low-density a-InGaZnO4 (ρ = 5.53 g/cm³), O atom (neighbours Ga at 1.82 Å (which has 4 O), Zn at 2.02 Å (5 O), In at 2.08 Å (5 O); 2.38 Å from the defect) at an O vacancy (charge +2; the missing O was bonded to 1 In and 2 Ga; nearest metals In at 2.3 Å, Ga at 2.5 Å, Zn at 2.9 Å, Ga at 3.1 Å and Ga at 3.5 Å), 1 eV broadening, energy scale calibrated to ZnO's measured peak by r2SCAN with a full core hole (remark: not checked against measurements; a learned potential made the glass) -> O K-edge absorption cross section at the 1st of 2 peaks 0.99 Mb, O K-edge absorption cross section at the 2nd of 2 peaks 0.84 Mb